Calculated properties

| Formula | Space group | Method | Result |
|---|---|---|---|
| Ni$_3$Ir$_2$B$_2$ | #12 | r2SCAN | permittivity at 633 nm (ε1) -5.9; permittivity at 633 nm (ε2) 18 |
| C$_{13}$H$_{11}$NNiO$_6$ | #2 | r2SCAN+rVV10 | electrons per atom (filled shells, N 2p) 3.5; band centre from the valence band top (filled shells, N 2p) -4.94 eV; electrons per atom (filled shells, H 1s) 0.6; band centre from the valence band top (filled shells, H 1s) -6.71 eV; electrons per atom (filled shells, Ni 3d) 8.2; band centre from the valence band top (filled shells, Ni 3d) -1.17 eV |
| KWSbO$_6$ | #46 | HSE06 | calculated band gap 4.45 eV |
| Sc$_2$AgAl$_8$ | #123 | r2SCAN | permittivity at 633 nm (ε1) 9.7; permittivity at 633 nm (ε2) 27 |
| Sr$_3$CrTa$_2$O$_9$ | #164 | r2SCAN+U | interband ε2 (3 eV) 0.10; interband ε2 (5 eV) 0.76 |
| Mg$_4$TaRh$_5$ | #123 | r2SCAN | permittivity at 633 nm (ε1) -3.4; permittivity at 633 nm (ε2) 15 |
| HfRhIrIn | #216 | r2SCAN | nearest neighbours (Hf–Ir) 2.80 Å; nearest neighbours (Hf–Rh) 2.80 Å; nearest neighbours (Rh–In) 2.80 Å |
| Dy$_2$MgGe$_2$ | #127 | r2SCAN | mean interband ε2 from 800 to 2500 nm 17 |
| Sc$_3$Zr$_3$RuBi$_2$ | #189 | r2SCAN | colour CIELAB (L*) 74; colour CIELAB (a*) 4; colour CIELAB (b*) 1; colour CIELAB (C*) 4 |
| Sc$_3$PdGa$_3$ | #12 | r2SCAN | formation energy -0.76 eV/atom |
| C$_9$H$_{15}$NO$_2$ | #1 | r2SCAN+rVV10 | elastic constant (C24) -0.7 GPa; elastic constant (C25) -3.1 GPa; elastic constant (C26) 1.5 GPa; elastic constant (C34) -0.8 GPa; elastic constant (C35) 4.2 GPa; elastic constant (C36) -1.1 GPa |
| Au$_2$SnS$_3$ | #36 | r2SCAN+rVV10 shifted to the HSE06 gap | refractive index at long wavelengths 2.60; electronic permittivity 6.78; refractive index at 589 nm 2.84; birefringence at long wavelengths 0.241; birefringence at 589 nm 0.226; onset of direct absorption at 1 per μm 2.51 eV |
| C$_{14}$H$_9$ClN$_2$O$_2$S | #2 | r2SCAN+rVV10 | bulk over shear modulus 2.26; longitudinal sound speed 3.56 km/s; transverse sound speed 1.88 km/s; mean sound speed 2.10 km/s; Debye temperature 286 K; minimum lattice thermal conductivity 0.85 W/(m K) |
| H$_2$BOF$_3$·H$_2$O | #14 | r2SCAN+rVV10 | electron effective mass 0.58 m_e |
| ScHfCuGa | #216 | r2SCAN | unscreened plasma energy of free electrons 3.13 eV; lowest plasmon 14.64 eV; sunlight absorbed by an opaque piece 47 %; daylight through a 10 nm film 28 %; mean interband ε2 from 800 to 2500 nm 32 |
| orthorhombic La$_2$CuO$_4$ | - | r2SCAN | mean Bader charge (La) 2.10 e; mean Bader charge (Cu) 1.13 e; mean Bader charge (O) -1.33 e |